Computed values

rev-vdW-DF2 predicts that the band of the scissor of SiH2 bonded to C and Si (one mode per cell) at the reacting site after the step SiH3CH3(g) → SiH2CH3* + H* (at the two atoms of one dimer (bare Si and bare Si)) on Si(001)-2×1 surface without adsorbates (lateral cell size 2.4 nm²) (remark: the product may have lower forms) has a harmonic wavenumber of 900 cm-1.
DFT-PBEsol predicts that the band of the Si-O stretch of OH bonded to Si (mixed with the motion of the slab's own bonds; bend of OH bonded to Si; one mode per cell) at the reacting site before the step O-HfCl3* + H2S → O-HfCl2(SH)* + HCl (earlier: HfCl4 binds at O-H and loses Cl as HCl) on α-cristobalite SiO₂(101) surface with 4.9 single silanol groups per nm² (lateral cell size 1.6 nm²) (remark: such values missed their lab check in r2SCAN+rVV10) has a harmonic wavenumber of 953 cm-1.
rev-vdW-DF2 gives the band of the bend of OH bonded to two Hf (the higher in wavenumber of 2 such; one mode per cell) at the reacting site after the step O-H* + SiMe3Cl → O-SiMe3* + HCl on (1̄11) facet of monoclinic HfO₂ hydroxylated to 2.3 terminal and 2.3 bridging OH sites per nm² (lateral cell size 1.3 nm²) (remark: such values missed their lab check in r2SCAN+rVV10; the product may have lower forms) a harmonic wavenumber of 975 cm-1.
rev-vdW-DF2 predicts that the band of the N-H stretch of NH bonded to two Si (6 modes per cell) on β-Si3N4(10-10) with 4.5 NH2 and 4.5 NH per nm² (1.3 nm² cell) (remark: such values missed their lab check in r2SCAN+rVV10) has a harmonic wavenumber (intensity-weighted mean) of 3412 cm-1.